Computed values

crystal & case & method & remark & IR intensity per cell summed over both in-plane directions [km/mol] \\
\hline
OH-terminated α-cristobalite SiO2(101) with 4.9 single Si-OH groups per nm² & band of the rock of CH3 bonded to C (mixed with the Hf-O stretch of O bonded to C and Hf; the 3rd highest in wavenumber of 3 such; one mode per cell) at the reacting site after the step O-HfCl3* + iPrOH → O-HfCl2(OiPr)* + HCl (earlier: HfCl4 binds at O-H and loses Cl as HCl), 1.6 nm² supercell & DFT (PBEsol) & not checked against measurements; another conformer than in r2SCAN+rVV10; the product may have lower forms; rough, from few k-points & 23 \\